Calculated properties

Task: estimate the r2SCAN+rVV10 result for the reaction Ta(NMe2)5 → Ta(NMe2)4* + NMe2* (Ta(NMe2)5 = pentakis(dimethylamido)tantalum) on bare TiN(100) slab (1.16 nm² periodic slab model) (remark: crowded by its periodic images).
Answer: atoms-in-molecules (AIM) charge of the reacting Ti atom at the transition state 1.92 e, atoms-in-molecules (AIM) charge of the reacting Ta atom at the transition state 2.51 e and atoms-in-molecules (AIM) charge of the reacting N atom at the transition state -1.18 e